{"compound": "ordered ZrTe1.5Se0.5", "system": "two-dimensional crystal", "method": "LDA", "remark": "doubtful: it includes the strain energy of another functional's geometry", "formation energy [eV per atom]": -0.9}
{"compound": "anatase TiO2", "space_group": "I41/amd", "method": "GGA-PBE", "calculated band gap [eV]": 2.1, "measured": "band gap = 3.2 eV (anatase, bulk)"}
{"compound": "Ni2Co3Fe5", "space_group": "Cmmm", "system": "+1% biaxial strain parallel to (001)", "method": "EAM (force field)", "energy relative to the unstrained cell [meV/atom]": 0.499, "mean in-plane stress, positive in tension [GPa]": 0.654}
{"compound": "CdAg2", "space_group": "Immm", "method": "GGA-PBE", "calculated band gap [eV]": 0.0}
{"compound": "Ga2TeSe", "system": "sheet, -1% uniaxial strain along a shortest lattice vector", "method": "HSE06@PBE", "calculated smallest direct gap [eV]": 1.793}
{"compound": "Cd2AsCl", "space_group": "P3m1", "method": "LDA", "bulk modulus [GPa]": 37}
{"compound": "AlN", "system": "-1.6% biaxial strain parallel to (10-10)", "method": "WC", "calculated smallest direct gap [eV]": 4.067, "measured": "unstrained AlN (wurtzite, P63mc): band gap = 6.23 eV (direct)"}
{"compound": "MoVTaSi6", "space_group": "P2", "system": "-1.2% biaxial strain parallel to (001)", "method": "AM05", "density of states within about 0.2 eV of the Fermi level [states/eV per atom]": 0.379}
{"compound": "Cr2TiS4", "space_group": "C2/m", "system": "-1% uniaxial strain along [001]", "method": "HSE06", "calculated band gap [eV]": 0.0}
{"compound": "SnNiV", "space_group": "Cmcm", "method": "GGA-PBE", "largest spin moment on one atom [μB]": 1.720}
{"compound": "wurtzite BeTe", "space_group": "P63mc", "method": "GGA-PBE", "density [g/cm³]": 4.996, "mean distance to the nearest neighbour [Å]": 2.449, "lattice constant a [Å]": 3.990, "lattice constant c [Å]": 6.586, "shortest distance from Be to another atom [Å]": 2.449, "measured": "BeTe (zincblende, F-43m): density = 5.09 g/cm³ (calculated (X-ray) density)"}
{"compound": "AgCs2SbBr6", "space_group": "P4/mmm", "method": "GGA-PBEsol", "density [g/cm³]": 4.689, "mean distance to the nearest neighbour [Å]": 2.942, "lattice constant a [Å]": 5.524, "lattice constant c [Å]": 11.31, "mean distance from the Sb site to its 6 nearest neighbours [Å]": 2.761}